DFT results

DFT-HSE06 run on monoclinic ZrO2 (P21/c), Pt on Zr's site, charge -3, spin 1/2, about C1 symmetry, nucleus: Pt with 4 O at 2.02 to 2.33 Å and 1 Zr at 2.79 Å, part of the defect and with the most spin (remark: transition-metal guests' couplings missed their lab check; this charge is never the stable one; much of the isotropic part may be the PAW potential's error; the orbital term is left out, and may be large) finished: smallest-magnitude principal value of the ¹⁹⁵Pt hyperfine tensor = 649 MHz, ¹⁹⁵Pt hyperfine A-tensor eigenvalue of intermediate magnitude = 1270 MHz, platinum-195 hyperfine interaction principal value of largest magnitude = 1391 MHz, core-polarisation contribution to the ¹⁹⁵Pt Fermi-contact hyperfine constant = -1236 MHz